First-principles data

Formula; Space group; Functional; Remark; Formation energy from the elements [eV atom⁻¹]
ScMnGa; P4/nmm; r²SCAN; doubtful; -0.46
TaCr2Co5; Cmmm; SOGGA; -; 0.03
CaCu2S2; P-3m1; RPA@r2SCAN; -; -1.18
Ba3Zn2Pb2Si2; Cm; PBEsol; -; -0.39
CdNiOS; P4/nmm; PBEsol; -; -0.53
BaBi; P6_3/mmc; PBEsol; -; -0.89
HfTiSi; P4/nmm; PBEsol; -; -0.46
MgMn4SeTe4; R3m; LDA; doubtful: it includes the strain energy of another functional's geometry; 0.17
CrMn2Pt; Fm-3m; MS-B86bl; doubtful; -0.34
AlB2N3; P-3m1; PET-OMat-S (machine-learned potential); doubtful: it includes the strain energy of another functional's geometry; -0.54
TiMnAu6; C2/m; HSE06; -; -0.29
LaZr2Ge; Cmcm; MACE-MPA-0 (machine-learned potential); -; -0.50